DFT results

Crystal & Symmetry & Functional & Lattice parameter a [Å] & Lattice constant c [Å] & Density [g cm⁻³] & Average nearest-neighbor distance ⟨d$_{NN}$⟩ [Å] \\
\hline
VTaC2 & P4/mmm & PBEsol & 3.051 & 4.297 & 10.62 & 2.149 \\